Q: What does GGA-PBEsol give for GaBP2O8 (space group P-4, #81) (superlattice period 1 + 1)?
A: The static k value is 5.2.

Task: estimate the GGA-PBEsol result for NaAgCl2 (space group Pmmn, #59) (superlattice period 2 + 2).
Answer: static k value 9.1

Task: estimate the PBE+D3(BJ) result for WMoSe2S2 (space group P-6m2, #187) (superlattice period 2 + 2) (remark: doubtful).
Answer: static k value 13.3